Simulation summary

elementary step CH₃C(CH₂)N* + * → CH₂C(CH₂)N* + H* on NiSi₂(111) with Si termination | harmonic transition-state theory on r2SCAN+rVV10//rev-vdW-DF2 (remark: the same calculation in rev-vdW-DF2 missed its lab check on barriers) | log₁₀ of the forward rate constant kf (s⁻¹) at 200 °C 2.8 | log₁₀ of the forward rate constant kf (s⁻¹) at 300 °C 4.5 | log₁₀ of the forward rate constant kf (s⁻¹) at 400 °C 5.7 | log₁₀(k_−1/s⁻¹), reverse step, per site with θ = 1 for each reacting adsorbate, T = 300 °C 3.4
fragmentation of surface-bound Al(N(CH₃)₂)Br into AlBr and N(CH₃)₂ adsorbates on the aluminum-terminated (110) facet of Al₃Ta | harmonic transition-state theory on r2SCAN+rVV10//rev-vdW-DF2 (remark: the same calculation in rev-vdW-DF2 missed its lab check on barriers) | log₁₀ of the forward rate constant kf (s⁻¹) at 200 °C 0.0 | log₁₀ of the forward rate constant kf (s⁻¹) at 300 °C 2.3 | log₁₀ of the forward rate constant kf (s⁻¹) at 400 °C 4.0
the reaction H2O* → OH* + H* on Si-terminated PtSi(011) (axes b < a < c) | harmonic transition-state theory on RPBE//rev-vdW-DF2 | log₁₀ of the forward rate constant kf (s⁻¹) at 200 °C 9.8 | log₁₀ of the forward rate constant kf (s⁻¹) at 300 °C 10.2 | log₁₀ of the forward rate constant kf (s⁻¹) at 400 °C 10.5 | log₁₀(k_−1/s⁻¹), reverse step, per site with θ = 1 for each reacting adsorbate, T = 300 °C -4.8 | log10 of the reactive sticking probability at 300 °C -4.3
the reaction SiHOC(CF3)(CHC(CF3)(O))* → hfac* + SiH* on Ir(211), hfac: hexafluoroacetylacetonate | harmonic transition-state theory on optB88-vdW//rev-vdW-DF2 (remark: the same calculation in rev-vdW-DF2 missed its lab check on barriers) | log₁₀ of the forward rate constant kf (s⁻¹) at 200 °C 6.0 | log₁₀ of the forward rate constant kf (s⁻¹) at 300 °C 7.2 | log₁₀ of the forward rate constant kf (s⁻¹) at 400 °C 8.1 | log₁₀(k_−1/s⁻¹), reverse step, per site with θ = 1 for each reacting adsorbate, T = 300 °C 2.9
elementary step CH₃CH(CH₃)C(CH₃)CH₃* + * → CH₃C(CH₃)C(CH₃)CH₃* + H* on RuAl(100) with Al termination | harmonic transition-state theory on optB88-vdW//rev-vdW-DF2 (remark: the same calculation in rev-vdW-DF2 missed its lab check on barriers) | log₁₀ of the forward rate constant kf (s⁻¹) at 200 °C 3.8 | log₁₀ of the forward rate constant kf (s⁻¹) at 300 °C 5.5 | log₁₀ of the forward rate constant kf (s⁻¹) at 400 °C 6.7 | log₁₀(k_−1/s⁻¹), reverse step, per site with θ = 1 for each reacting adsorbate, T = 300 °C 7.8
reaction Ru(Me-amd)* + O* → Ru(CH3NC(CH3)NCH2)* + OH* on Ru(10-15), Me-amd: N,N'-dimethylacetamidinate | harmonic transition-state theory on rev-vdW-DF2 (remark: this method missed its lab check on barriers) | log10 of the forward reaction rate per site in s⁻¹ at unit coverages and 200 °C -2.5 | log10 of the forward reaction rate per site in s⁻¹ at unit coverages and 300 °C 0.1 | log10 of the forward reaction rate per site in s⁻¹ at unit coverages and 400 °C 2.0 | log₁₀(k_−1/s⁻¹), reverse step, per site with θ = 1 for each reacting adsorbate, T = 300 °C 0.6
SiFI₂* ⟶ SiFI* + I* dissociation on the mixed Ru/Si-terminated (110) facet of RuSi (CsCl type) | harmonic transition-state theory on r2SCAN+rVV10//rev-vdW-DF2 (remark: the same calculation in rev-vdW-DF2 missed its lab check on barriers) | log₁₀ of the forward rate constant kf (s⁻¹) at 200 °C 9.1 | log₁₀ of the forward rate constant kf (s⁻¹) at 300 °C 9.8 | log₁₀ of the forward rate constant kf (s⁻¹) at 400 °C 10.2 | log₁₀(k_−1/s⁻¹), reverse step, per site with θ = 1 for each reacting adsorbate, T = 300 °C 10.3
CH₃I* ⟶ CH₃* + I* at the Ni-terminated (100) facet of δ-phase Ni₂Si (lattice constants b < a < c) | harmonic transition-state theory on RPBE//rev-vdW-DF2 | log₁₀ of the forward rate constant kf (s⁻¹) at 200 °C 7.2 | log₁₀ of the forward rate constant kf (s⁻¹) at 300 °C 8.1 | log₁₀ of the forward rate constant kf (s⁻¹) at 400 °C 8.8 | log₁₀(k_−1/s⁻¹), reverse step, per site with θ = 1 for each reacting adsorbate, T = 300 °C -0.7 | log10 of the reactive sticking probability at 300 °C -4.1